Calculated properties

Ir(acac)(CO)2 adsorbed on Ir(211) precovered with 2.2 Si per nm², 1.82 nm² cell, acac: acetylacetonate / RPBE//rev-vdW-DF2 (remark: the same calculation in rev-vdW-DF2 missed its lab check on clean surfaces) / adsorption energy (negative if bound) -0.93 eV
enol acetylacetone adsorbed on clean Ru(10-10), not dissociated, surface concentration 1.09E14 cm-2 / r2SCAN+rVV10 (remark: this method missed its lab check) / adsorption energy (negative if bound) -2.57 eV